Computed values

formula, space group, functional, bulk modulus [GPa], observed
cubic Ni₄N, -, PET-OMat-S (machine-learned potential), 201, -
ordered MgS₀.₂₅Se₀.₂₅Te₀.₅, "P3m1, trigonal", PBE, 40, -
ZnSnO₃, "C2/m, monoclinic", SevenNet-0 (machine-learned potential), 115, -
orthorhombic tridymite (SiO2), C2221, non-SCC DFTB (tight binding), 19, "SiO2 (amorphous, fused quartz): bulk modulus 36.5 GPa"